Calculated properties

## Al2CuIr (110) surface (space group No. 123), 12.6 Å slab
PBE results
remark: doubtful: it includes the strain energy of another functional's geometry
surface formation energy: 1.5 J/m²

## In6AsP2Sb3 (space group P31m), (10-10) surface, 20.1 Å film
MACE-MPA-0 (machine-learned potential) results
surface formation energy: 0.3 J/m²

## CdHgS5Zn3 (11-20) surface (space group No. 160), 7.8 Å slab
PBEsol results
surface formation energy: 0.3 J/m²

## AlGaO3 (11-20) surface (space group No. 161), 4.9 Å slab
PBE+D3(BJ) results
remark: doubtful: it includes the strain energy of another functional's geometry
surface formation energy: 1.9 J/m²

## Ga2InN4Sc (11-20) surface (space group No. 156), 8.4 Å slab
PET-OMAD-S (machine-learned potential) results
surface formation energy: 1.4 J/m²

## HfPtSi2 (100) surface (space group No. 31), 8.2 Å slab
PBE results
surface formation energy: 1.1 J/m²

## CeCoFeGe2 (100) surface (space group No. 119), 4.0 Å slab
PBE results
remark: doubtful: it includes the strain energy of another functional's geometry
surface formation energy: 1.3 J/m²

## alpha-quartz silicon dioxide (0001) surface, 10.9 Å slab
PW91 results
remark: doubtful: it includes the strain energy of another functional's geometry
surface formation energy: 2.2 J/m²
observed: SiO2 (quartz, P3121): mean surface energy 0.78 J/m² (powder)

## hexagonal trilithium antimonide (0001) surface (space group No. 194), 12.5 Å slab
RPBE+D3 results
surface formation energy: 0.6 J/m²

## Si2TaY (010) surface (space group No. 26), 15.9 Å slab
RPBE results
remark: doubtful: it includes the strain energy of another functional's geometry
surface formation energy: 1.3 J/m²

## ordered Ta0.5Nb0.5N (11-20) surface (space group No. 187), 4.5 Å slab
PBE results
surface formation energy: 2.4 J/m²

## CoCrCu (100) surface (space group No. 44), 3.7 Å slab
optB88-vdW results
remark: doubtful: it includes the strain energy of another functional's geometry
surface formation energy: 2.9 J/m²

## rock-salt PbTe (space group Fm-3m), (001) surface, 6.6 Å film
PBEsol results
surface formation energy: 0.2 J/m²

## CuRu3 (11-20) surface (space group No. 187), 6.8 Å slab
PBE results
surface formation energy: 2.8 J/m²

## cubic CsO4Cl (space group F-43m), (001) surface, 8.1 Å film
MACE-MPA-0 (machine-learned potential) results
surface formation energy: 0.1 J/m²

## N3Sc2Y (110) surface (space group No. 139), 4.6 Å slab
SevenNet-l3i5 (machine-learned potential) results
surface formation energy: 0.8 J/m²